Simulation summary

According to HSE06 hybrid DFT, MgCd2HgTe4 (P-42m) (at 2 GPa) has a calculated minimum direct band gap of 1.573 eV.